compound, space group, case, method, remark, result
Mg2PdH4 (magnesium palladium hydride), I4/mmm, -, GGA-PBEsol, -, density of states N(E) averaged over approximately E_F ± 0.2 eV 0.123 states/eV per atom
TiVS3Se, P3m1, -, SCAN+rVV10, -, density of states N(E) averaged over approximately E_F ± 0.2 eV 0.297 states/eV per atom; spin polarization P close to the Fermi level 58.33 %; maximum local spin moment 1.266 Bohr magnetons
NiCoTe2O2, P4mm, +1.2% biaxial strain in the (001) plane, LDA+U, -, density of states N(E) averaged over approximately E_F ± 0.2 eV 0.691 states/eV per atom; spin polarization P close to the Fermi level -21.38 %; maximum local spin moment 2.274 Bohr magnetons
ZrNi2Si2 (zirconium nickel silicide), I4/mmm, -, r²SCAN, -, "density of states N(E) averaged over approximately E_F ± 0.2 eV 0.546 states/eV per atom; direction-averaged Drude plasma frequency 5.355 eV; ab-plane unscreened plasma frequency 4.673 eV; intraband plasma frequency ω_p (E ∥ c) 6.508 eV; product of resistivity and electron mean free path, averaged over directions 9.648 10⁻¹⁶ Ω m²; ρλ figure of merit for basal-plane transport 11.72 10⁻¹⁶ Ω m²"
Hf2Mg2AsP3, Pm, at 6 GPa, r²SCAN+D3(BJ), -, density of states N(E) averaged over approximately E_F ± 0.2 eV 0.142 states/eV per atom
MnK2I5Br, I4mm, -, HSE, -, density of states N(E) averaged over approximately E_F ± 0.2 eV 0.189 states/eV per atom; spin polarization P close to the Fermi level 50.65 %; maximum local spin moment 3.926 Bohr magnetons
VZr2Si2Ge, Cmmm, -, PBEsol+SOC, -, density of states N(E) averaged over approximately E_F ± 0.2 eV 0.775 states/eV per atom; maximum local spin moment 0.635 Bohr magnetons; max. abs. orbital moment on a single atom 0.007 Bohr magnetons
Ta2Nb7 intermetallic, C2/m, -1% biaxial strain in the (100) plane, r²SCAN, -, density of states N(E) averaged over approximately E_F ± 0.2 eV 1.390 states/eV per atom; strain energy per atom 2.020 meV atom⁻¹; mean biaxial stress (tension positive) -1.597 GPa
Rh2CdHg3, Cmmm, -, SOGGA11, -, density of states N(E) averaged over approximately E_F ± 0.2 eV 0.401 states/eV per atom
Sc2Cd intermetallic, Cmcm, -, r²SCAN+SOC, -, density of states N(E) averaged over approximately E_F ± 0.2 eV 1.089 states/eV per atom
Au3AgZn4, R-3m, +3.38% shear strain between [0001] and [11-20], HSE, -, density of states N(E) averaged over approximately E_F ± 0.2 eV 0.216 states/eV per atom; strain energy per atom 1.489 meV atom⁻¹; shear stress 0.895 GPa
α-AuTi, -, -, GGA-PBEsol, -, density of states N(E) averaged over approximately E_F ± 0.2 eV 0.525 states/eV per atom; average v_F 4.228 10⁵ m/s; Voigt–Reuss–Hill shear modulus 70.05 GPa; Young's modulus E in the Hill approximation 183.7 GPa; Poisson's ratio (Voigt–Reuss–Hill average) 0.311; polycrystalline longitudinal sound velocity 4.541 km s⁻¹
K2SnNbO6 (potassium tin niobium oxide), Fm-3m, -, GGA-PBEsol, -, density of states N(E) averaged over approximately E_F ± 0.2 eV 0.503 states/eV per atom; Voigt–Reuss–Hill shear modulus 88.94 GPa; Young's modulus E in the Hill approximation 224.4 GPa; elastic stiffness c11 324.8 GPa; elastic stiffness c12 72.86 GPa; elastic stiffness c44 70.25 GPa
ScZr3N4 (scandium zirconium nitride), Cmmm, -, OFR2, -, density of states N(E) averaged over approximately E_F ± 0.2 eV 0.293 states/eV per atom
In2AsN, P4/mmm, at 6 GPa, HSE, -, density of states N(E) averaged over approximately E_F ± 0.2 eV 0.268 states/eV per atom; average v_F 6.062 10⁵ m/s
HfNbAl4 intermetallic, F-43m, -, GGA-PBEsol, -, density of states N(E) averaged over approximately E_F ± 0.2 eV 0.404 states/eV per atom; Voigt–Reuss–Hill shear modulus 96.90 GPa; Young's modulus E in the Hill approximation 234.7 GPa; elastic stiffness c11 274.7 GPa; elastic stiffness c12 65.88 GPa; elastic stiffness c44 92.19 GPa
TiIrGe (titanium iridium germanide), P-6m2, +1.5% uniaxial strain along [0001], v2-sregTM, -, density of states N(E) averaged over approximately E_F ± 0.2 eV 0.733 states/eV per atom; average v_F 3.826 10⁵ m/s
Zn2RhCu intermetallic, P4mm, -, HSE, -, density of states N(E) averaged over approximately E_F ± 0.2 eV 0.289 states/eV per atom; average v_F 7.911 10⁵ m/s
Rh2AgIn, P4/mmm, -, GGA-PBEsol, -, density of states N(E) averaged over approximately E_F ± 0.2 eV 1.139 states/eV per atom; average v_F 2.967 10⁵ m/s; Voigt–Reuss–Hill shear modulus 53.06 GPa; Young's modulus E in the Hill approximation 144.7 GPa; elastic stiffness c11 200.3 GPa; elastic stiffness c12 168.0 GPa
MgCu4In intermetallic, F-43m, -, DFT-LDA, -, density of states N(E) averaged over approximately E_F ± 0.2 eV 0.456 states/eV per atom
ZrTaSeTe3, P3m1, -0.5% biaxial strain in the (0001) plane, r²SCAN+SOC, -, density of states N(E) averaged over approximately E_F ± 0.2 eV 0.486 states/eV per atom
In3AlN3Sb, Pmm2, -, DFT-LDA, -, density of states N(E) averaged over approximately E_F ± 0.2 eV 0.143 states/eV per atom
BaMg2AgGa intermetallic, I4mm, on the lattice of BaMg2InGa, HSE, -, density of states N(E) averaged over approximately E_F ± 0.2 eV 0.694 states/eV per atom
TiRhPtAl intermetallic, I-4m2, -, r²SCAN, "doubtful: the average over energy may be far from the value at the Fermi level itself, and can even change the other way", density of states N(E) averaged over approximately E_F ± 0.2 eV 0.327 states/eV per atom
MgAuSb (magnesium gold antimonide), F-43m, on the lattice of MgPtSb, GGA-PBEsol, -, "density of states N(E) averaged over approximately E_F ± 0.2 eV 0.161 states/eV per atom; average v_F 6.647 10⁵ m/s; direction-averaged Drude plasma frequency 3.052 eV; product of resistivity and electron mean free path, averaged over directions 38.61 10⁻¹⁶ Ω m²"
Au3Ag4, Immm, -, SOGGA, -, density of states N(E) averaged over approximately E_F ± 0.2 eV 0.238 states/eV per atom
chromium monoboride, Cmcm, +2.25% shear strain between [001] and [010], r²SCAN, -, density of states N(E) averaged over approximately E_F ± 0.2 eV 0.605 states/eV per atom; average v_F 3.606 10⁵ m/s; strain energy per atom 3.066 meV atom⁻¹; shear stress 5.364 GPa
MoNiCu2 intermetallic, P4mm, -, GGA-PBEsol, -, density of states N(E) averaged over approximately E_F ± 0.2 eV 0.685 states/eV per atom; average v_F 3.625 10⁵ m/s; Voigt–Reuss–Hill shear modulus 86.84 GPa; Young's modulus E in the Hill approximation 228.7 GPa; elastic stiffness c11 352.3 GPa; elastic stiffness c12 120.6 GPa
CoGaGe (cobalt gallium germanide), F-43m, -, DFT-LDA, -, density of states N(E) averaged over approximately E_F ± 0.2 eV 0.623 states/eV per atom; average v_F 6.078 10⁵ m/s; Voigt–Reuss–Hill shear modulus 48.20 GPa; Young's modulus E in the Hill approximation 131.0 GPa; elastic stiffness c11 210.2 GPa; elastic stiffness c12 126.4 GPa
TiNiCuAl intermetallic, F-43m, -0.5% biaxial strain in the (001) plane, SCAN+rVV10, -, density of states N(E) averaged over approximately E_F ± 0.2 eV 0.476 states/eV per atom; average v_F 3.449 10⁵ m/s; strain energy per atom 0.406 meV atom⁻¹; mean biaxial stress (tension positive) -0.904 GPa
Si2GeSn, P3m1, -3% biaxial strain in the (10-10) plane, GGA-PBEsol, -, density of states N(E) averaged over approximately E_F ± 0.2 eV 0.166 states/eV per atom; average v_F 4.574 10⁵ m/s; strain energy per atom 19.79 meV atom⁻¹; mean biaxial stress (tension positive) -4.486 GPa
LaPtAu2 intermetallic, I4/mmm, -, HSE, -, density of states N(E) averaged over approximately E_F ± 0.2 eV 0.318 states/eV per atom; average v_F 6.402 10⁵ m/s; elastic stiffness c11 125.4 GPa; elastic stiffness c12 118.2 GPa; elastic stiffness c13 93.45 GPa; elastic stiffness c33 141.3 GPa